Formula & Symmetry & System & Method & Remark & Workfunction [eV] \\
\hline
MgPt2In & - & (100) film, about 8 Å thick ({110} on the underlying tetragonal axes), with Cd for the outermost In & MS-PBEl & - & 4.17 \\
Ni$_{2}$AgSn (1 0 0) & Ama2 & slab thickness = 4.4 Å & r²SCAN & - & 4.53 \\
HfTi$_{2}$N (1 0 0) & Cmmm & slab thickness = 9.1 Å & HSE & - & 4.39 \\
TiPt$_{2}$ (0 1 0) & Immm & slab thickness = 9.4 Å & r²SCAN & - & 4.53 \\
TaCrAlC & - & (10-10) thin film, film thickness ~8 Å, plane indexed on the ordered lattice, Zr replacing the outermost Al atoms & r²SCAN & doubtful & 4.09 \\
ordered Ba$_{2}$As$_{0.5}$P$_{0.5}$ (1 0 1) & P4/mmm & slab thickness = 13.2 Å & HSE & - & 2.03 \\
BaPdSn$_{3}$ & - & (100) thin film, ca. 10 Å thick, outermost palladium exchanged for gold & r²SCAN & - & 3.72 \\
TiTaZnC & - & (11-20) film, about 9 Å thick (on the ordered crystal's own axes), with Hf for the outermost Ti & r²SCAN & - & 3.12 \\
MgTi5 & P-6m2 & (11-20) surface, 8.8 Å film & HISS & - & 3.43 \\
YPdNiIn & - & (110) thin film, ca. 9 Å thick, outermost indium exchanged for tin & HISS+SOC & - & 3.23 \\
Pt2AuCu & P63/mmc & (11-20) surface, 6.9 Å film & HSEsol & doubtful & 4.92 \\
LaY4Ag & P4/mmm & (101) surface, 10.4 Å film & r²SCAN & - & 2.99 \\